According to PBEsol ΔSCF on r2SCAN+rVV10 geometries, a Hf atom (in Cl3GaHHfO2; bonded to O and 3 Cl, and to O of the surface) of the adsorbed product of the step Ga-O-H* + HfCl4 → Ga-O-HfCl3* + HCl (earlier: GaMe3 binds at O-H and loses Me as CH4, then H2O replaces the grafted group's Me with OH, releasing CH4 (twice)) on OH-terminated α-cristobalite SiO$_{2}$(101) bearing 4.9 single Si–OH groups per square nanometer (coverage 0.61 per nm²) (remark: not checked against measurements; the product may have lower forms; less sure for a transition metal in a compound) has an E$_{B}$(Hf 4f7/2) − E$_{B}$(Hf 4f7/2 of Hf bonded to 4 Cl in gas-phase HfCl$_{4}$) of -1.64 eV.